Simulation summary

DFT (PBEsol) run on Sn4SSe3 (P4/mmm) finished: formation energy = -0.45 eV atom⁻¹
DFT (PBEsol) run on Nb2MoVO8 (Pm) finished: formation energy = -2.45 eV atom⁻¹